Co (0001) on MgWO4 (−111) (wolframite type)
functional: r2SCAN+rVV10
remark: this method failed a lab check: a work of adhesion's change between two substrates
reversible work per unit area to separate the interface into two free surfaces: 1.04 J/m²
work of adhesion Wad (at most 2γ_metal): 1.04 J/m²
Young contact angle θY: 126 degrees

P4/nmm TaMoN(001) on F-43m AlP(110)
functional: r2SCAN+rVV10
remark: this method failed a lab check: work of separation
work per unit area to separate the interface into two free surfaces: 1.14 J/m²

P63/mmc Tc(0001) on R-3m YOF(0001)
functional: r2SCAN+rVV10
remark: this method failed a lab check: work of separation
work per unit area to separate the interface into two free surfaces: 0.68 J/m²

Pmmn Ag3Sn(100) on 4H SiC(10-10)
functional: r2SCAN+rVV10
remark: this method failed a lab check: work of separation
work per unit area to separate the interface into two free surfaces: 2.14 J/m²

Bi4Te3 (10-11) on top of c-BN (110)
functional: r2SCAN+rVV10
work per unit area to separate the interface into two free surfaces: 0.36 J/m²
d_min (film–substrate): 2.40 Å
interface dipole barrier: -0.48 eV

ScAuSn (110) on top of La2Hf2O7 (110)
functional: r2SCAN+rVV10
work per unit area to separate the interface into two free surfaces: 0.94 J/m²
d_min (film–substrate): 1.96 Å
interface dipole barrier: 1.35 eV

Ta (110) on TiO2 (101) (rutile structure)
functional: r2SCAN+rVV10
remark: this method failed a lab check: a work of adhesion's change between two substrates
reversible work per unit area to separate the interface into two free surfaces: 2.94 J/m²
work of adhesion Wad (at most 2γ_metal): 2.94 J/m²
Young contact angle θY: 88 degrees

Si (100) on top of NaAlF4 (010)
functional: r2SCAN+rVV10
work per unit area to separate the interface into two free surfaces: 0.15 J/m²
d_min (film–substrate): 3.08 Å
interface dipole barrier: 0.68 eV